Simulation summary

| Crystal | Method | Result |
|---|---|---|
| WSe2 with a WS2 content of 30% and niobium doping of 10^20.7 cm⁻³, for a growth temperature of 950 °C and an anion share of 0.7 | r²SCAN | log₁₀ of the valence-band hole concentration in cm⁻³ 20.70; acceptor level E_A 0.0905 eV; solute supersaturation Δμ -0.141 eV |
| Si dimer terminated by H on the left atom and NH2 on the right at a strain of −0.5% | PBE | sum of the strain and steric energies 0.06 eV per dimer; ionization energy 4.06 eV |